* HfZr2TiN4 [P2/m, no. 10]: DFT (r2SCAN) unit-cell edge length a 5.488 Å, cell length b 3.181 Å, lattice parameter c 5.514 Å, conventional unit-cell parameter β 109.5 degrees
* PbTiCl6 [R3], sheet, 1 layer: DFT-PBEsol calculated bandgap 2.03 eV